Calculated properties

Within DFT-PBEsol, the Bi<sub>Se</sub> defect (next to 1 Sn and 2 Ta) in a sheet of S1 Se3 Sn1 Ta1 (8.33% Bi doping) is found to have a density of states within about 0.4 eV of the Fermi energy of 0.287 states/eV per atom.

Within DFT (r2SCAN), the Ta<sub>Co</sub> defect in Heusler TiCo<sub>2</sub>Al in #225 (12.5% Ta doping) (remark: doubtful) is found to have a total magnetization of the cell of 6.02 Bohr magnetons.

The (001) surface of Zr2Nb in P4/nmm (11.3 Å film) was studied in hybrid DFT (HSE06), where its calculated band gap equals 0.0 eV.

Within DFT-PBEsol, a (100) slab of As1 Ni1 Ti2 in #11 (9.3 Å thick layer) is found to have a density of states within about 0.2 eV of the Fermi energy of 0.995 states/eV per atom.

The Lu<sub>Ti</sub> defect in rock-salt titanium nitride (sublattice concentration 1/16) was studied in DFT-PBEsol, where its unit-cell parameter a equals 4.236 angstrom, its mean distance between the dopant and its 6 nearest neighbours equals 2.192 angstrom and its relative change in volume per atom equals 2.283 %.

Within hybrid DFT (HSE06), a (110) slab of Ni1 Ti2 W1 in #123 (8.8 Å thick layer) is found to have a WF of 4.4 eV.

The Te<sub>S</sub> defect (site 1 of 3) in Al1 Be1 La3 S7 in #173 (sublattice concentration 1/28) was studied in r2SCAN+rVV10, where its substitution energy E<sub>sub</sub> equals 1.9 eV.

Within TM, a (11-20) slab of ordered GeHf<sub>0.5</sub>Ti<sub>0.5</sub>O<sub>3</sub> in #160 (11.2 Å thick layer) is found to have an ionization energy of 4.4 eV.

Within DFT (r2SCAN), Mg2 S1 Se4 Te1 Zn4 in #8 is found to have a density ρ of 4.483 g/cm3, an average nearest-neighbor distance ⟨d<sub>NN</sub>⟩ of 2.445 angstrom, a unit-cell parameter a of 7.092 angstrom, a cell length b of 12.29 angstrom, a cell parameter along the c axis of 7.088 angstrom and an interaxial angle β in the conventional cell of 109.5 degrees.

CuSnBiTe3 in P21/m was studied in DFT-PBEsol, where its density of states within about 0.4 eV of the Fermi energy equals 0.261 states/eV per atom.

Ag9 Au2 Pt16 in #12 (distant pair) was studied in r2SCAN+SOC, where its density of states within about 0.4 eV of the Fermi energy equals 0.762 states/eV per atom.

Within DFT (LDA), the Ti<sub>Ta</sub> (q = 0) defect in O6 Sr2 Ta1 Ti1 in #225 (cell size N<sub>atoms</sub> = 40) is found to have a density of states within about 0.4 eV of the Fermi energy of 0.185 states/eV per atom.

Within DFT-PBEsol, the Vac<sub>Hf</sub> (q = 0) defect in Ga1 Hf1 S1 in #129 (supercell size: 24 atoms, reference: pure elements) is found to have a defect formation energy of 3.9 eV.

The (10-10) surface of WTiC2 in P31m (14.8 Å film) was studied in hybrid DFT (HSE06), where its density of states within about 0.2 eV of the Fermi energy equals 0.261 states/eV per atom.

As1 Sc5 Te5 in #12 was studied in DFT-PBEsol, where its volume equals 25 Å³/atom.

Ag4 La1 in #63 was studied in DFT (r2SCAN), where its volume equals 23 Å³/atom.